## heazlewoodite (Ni3S2), r2SCAN-optimized geometry
HSE06 + Boltzmann transport with a constant mean free path results
remark: not checked against measurements
transverse orbital magnetoresistance Δρ/ρ at Bλ = 100 T nm (averaged over three axes): 0.32 %
transverse orbital magnetoresistance Δρ/ρ at Bλ = 1000 T nm (averaged over three axes): 15 %
ordinary (orbital) longitudinal magnetoresistance averaged over three axes at a field–mean-free-path product of 100 T nm: 0.12 %
ordinary (orbital) longitudinal magnetoresistance averaged over three axes at a field–mean-free-path product of 1000 T nm: 6.5 %

## H-containing amorphous SiOCN (11 at.% H, simulated as Si40O40N18C10H14), reaction Si-C + HF → Si-F + H-C of one molecule with one Si-C bond, molecule alongside one representative 1.84 Å linkage but not yet reacted, for attack on Si (linked to 1 O, 3 C) with C leaving (linked to 2 H, 2 Si, at 105°/109°/114° to the bond)
r²SCAN+rVV10 results
remark: the glass is a bond-switching model
Bader atomic charge Q of the attacked silicon centre: 2.87 e
partial charge (Bader) on the leaving C: -1.48 e
QTAIM charge of the molecule's F atom: -0.81 e
AIM charge on the hydrogen atom being transferred: 0.74 e

## thermal ALD of Ru on Ru(0001) using Ru(DMPD)2 and HCHO, doses: 10 Pa for 2 s then 100 Pa for 10 s, with 5 s purges, dmpd: 2,4-dimethylpentadienyl
a mean-field microkinetic model on RPBE//rev-vdW-DF2 (worse than guessing on published processes) results
remark: this model missed its lab check; the model has no sink for the precursor's carbon, so any that stays limits growth; no growth of Ru; that may be false, as this functional puts deposition too far uphill
net Ru growth per cycle at 200 °C: 0.00 atoms/nm²

## one Ir atom on a freestanding ML h-BN membrane with a single N-site vacancy (V_N)
rev-vdW-DF2 on r²SCAN+rVV10 geometries results
remark: the same calculation in r2SCAN+rVV10 missed its lab check
maximum binding energy over all sites, relative to the free atom (positive = bound): 8.92 eV
transition-state energy for penetration relative to the free atom: -4.87 eV
relative energy of the deepest site (zero: adatom on pristine sheet): -7.93 eV
energy change from an adatom on the pristine sheet to the transition state for crossing the sheet: -3.88 eV

## amorphous Ta2O5 with 4.7×10¹⁴ OH/cm², H2O adsorbed on a full inhibitor layer of (dimethylamino)trimethylsilane (bound by SiMe3(NMe2) + H* → SiC3H9* + C2H7N; 3.9 per nm²), surface cell area 1.27 nm², p = 10 Pa
transition-state theory on optB88-vdW//r²SCAN+rVV10 results
remark: r2SCAN+rVV10 missed its lab check on layers' densities and losses; one patch of a glass that a learned potential made; the slab has a lower form
log10 θeq of the intact molecule at 250 °C, neglecting reactions: -5.7

## single Ti atom on freestanding 1H-WSe2 monolayer with two adjacent Se column vacancies (four Se atoms missing)
HSE06+rVV10 on r²SCAN+rVV10 geometries results
remark: the same calculation in r2SCAN+rVV10 missed its lab check
maximum binding energy over all sites, relative to the free atom (positive = bound): 5.02 eV
transition-state energy for penetration relative to the free atom: -3.79 eV
relative energy of the deepest site (zero: adatom on pristine sheet): -3.66 eV
energy change from an adatom on the pristine sheet to the transition state for crossing the sheet: -2.43 eV

## GaAs (space group F-43m) doped with 3.4×10²⁰ cm⁻³ Ge occupying 1.56% of the As sublattice, periodic neutral impurities, r2SCAN lattice of the undoped host, spin-orbit coupling neglected
TASK on r²SCAN geometries results
remark: not checked against measurements
free-hole density normalized to the dopant density (p/N_dop): 1

## Ga-Zn-O in the amorphous phase (Ga:Zn at. ratio 5:1), Ga atom (bonded to 4 O; 3.77 Å from the defect) at an O vacancy holding two H (charge +2; as one H on metal and a hydroxyl; the missing O was bonded to 3 Ga; nearest metals Ga at 1.8 Å, Ga at 1.9 Å, Ga at 2.2 Å, Ga at 3.4 Å and Ga at 3.7 Å)
r2SCAN results
remark: such values missed their lab check; a learned potential made the glass; the sign means little, as η is near 1
C_Q(⁷¹Ga): 23.7 MHz
EFG asymmetry parameter η: 0.94